Simulation summary

r2SCAN gives tetragonal TiSiP in P4/nmm (uniaxially strained by +1.5% along [110]) a density of states N(E) averaged over approximately E_F ± 0.2 eV of 0.340 states/eV per atom, a strain energy of 3.178 meV per atom and a uniaxial stress σ (positive in tension) of 4.586 GPa.
r2SCAN gives alpha-IrSn₄ a density of states N(E) averaged over approximately E_F ± 0.4 eV of 0.234 states/eV per atom, a Hill-averaged shear modulus G_H of 48.26 GPa, an isotropic Young's modulus in the Voigt–Reuss–Hill (VRH) scheme of 122.8 GPa, an elastic tensor component C11 of 145.6 GPa, an elastic tensor component C12 of 60.91 GPa and an elastic tensor component C13 of 56.07 GPa.
PBEsol+DMFT predicts that monoclinic SrV₂MoO₈ in C2/m (under biaxial strain of -2.25% in the (010) plane, other dimensions fixed) has a maximum dynamically screened moment of a d shell in the paramagnetic state of 1.390 Bohr magnetons and a largest unscreened (instantaneous) d-shell local moment of 1.958 Bohr magnetons.
PBEsol gives Cs2KHS2O8 in C2/m (on the lattice of Cs2KHSe2O8) a conduction-band effective mass of 0.50 m₀.